Calculated properties

With r²SCAN+rVV10, we obtain for Hf1 Nb1 Zn8 Zr2 (space group Cm, #8) a near-Fermi-level density of states (DOS, window half-width ≈ 0.4 eV) of 0.856 states/eV per atom.
Calculations on O1 Pb2 Ti6 (space group P$\bar{3}$m1, #164) with LDA yield a near-Fermi-level density of states (DOS, window half-width ≈ 0.4 eV) of 1.065 states/eV per atom.
With BEEF-vdW, we obtain for a neutral nitrogen interstitial defect in Fe4 Sc1 Ta1 (space group F$\bar{4}$3m, #216) (24-atom cell) a near-Fermi-level density of states (DOS, window half-width ≈ 0.4 eV) of 0.880 states/eV per atom, a DOS spin polarization near E$_F$ of -15.85 %, a total magnetic moment per cell of 24.67 Bohr magnetons and a max. atomic spin moment m$_s$ of 2.021 Bohr magnetons.
Calculations on Bi1 Cs2 F6 (space group P$\bar{3}$m1, #164) with PET-MAD-S 1.6 (machine-learned potential) yield an average volume per atom of 20.4 A^3/atom.